Computed values

r2SCAN predicts that CaPbCu4O6 (Pmm2) has a density of electronic states g(E) within roughly 0.4 eV on either side of the Fermi level of 0.302 states/eV per atom.
r2SCAN gives BaIrPb (P4/nmm) a cell volume per atom of 29.6 A^3/atom.
PBEsol predicts that Pb2Cd2SnSe5 (P-1) (under an applied pressure of 1 GPa) has a cell volume per atom of 25.0 A^3/atom.
RPA@r2SCAN predicts that ZrTa2SiC4 (R3m) has a formation energy per atom of -0.40 eV/atom.
r2SCAN gives CsCoBr3 (Pm-3m) (remark: not the ground state) a density of electronic states g(E) within roughly 0.4 eV on either side of the Fermi level of 0.867 states/eV per atom, an electron spin polarization in an energy window around EF of -75.17 %, a VRH shear modulus G of 9.19 GPa, a VRH-averaged elastic modulus E of 25.41 GPa, a highest spin moment of any atom of 2.543 μ_B and a Poisson's ratio (Voigt–Reuss–Hill average) of 0.382.
PBEsol gives Ta2Nb2MoP5 (P-6m2) (P-6m2-ordered, unlike-pair fraction 0%) a formation energy per atom of -1.00 eV/atom.
r2SCAN predicts that Sn3Se4 (Pbam) (remark: doubtful: it includes the strain energy of another functional's geometry) has a formation energy per atom of -0.40 eV/atom.
rev-vdW-DF2 predicts that β-InSe (P63/mmc) (at 0.5 GPa) has a softest optical mode frequency at q = 0 (negative if unstable) of 12.32 cm⁻¹.